Within r2SCANh, monoclinic CuZn23Mo7TcN32 [Cm, monoclinic] (spin-unpolarized) is found to have a cell volume per atom of 12.0 Å^3/atom. Within HSE06, Gd7HfV7SiO32 [Fmm2] is found to have a cell volume per atom of 13.3 Å^3/atom. Within r2SCAN+U, tetragonal strontium copper magnesium oxide SrCuMg30O32 [P4/mmm, tetragonal] is found to have a cell volume per atom of 9.6 Å^3/atom. rhombohedral sodium indium antimonide NaIn6Sb6 [R-3m, rhombohedral] was studied in r2SCAN+rVV10, where its cell volume per atom equals 33.9 Å^3/atom.